Co₅TiS₆ (space group P3̄1m, no. 162) / DFT (r2SCAN) (remark: doubtful: the cell and its end members may not have kept one structure) / excess enthalpy over a mechanical mixture of P63/mmc TiS and P63/mmc CoS 23.24 meV/atom